We ran HSE06@PBE on the (11-20) surface of hexagonal ZnSe (film thickness 4.0 Å) and found that its ionization energy is 6.76 eV. In experiments on ZnSe (F-43m), the ionisation energy is 6.82 eV (vacuum-cleaved surface).

When substitutional Al on the Ge site (next to 1 Ge and 3 Si) in hexagonal ordered Ge0.75Si0.25 (space group P6_3mc) (16.7% Al-doped, under -1.6% (0001) epitaxial strain) is calculated with BLYP (remark: doubtful), the net spin moment of the cell is 0.195 μB and the largest spin moment on one atom is 0.039 μB.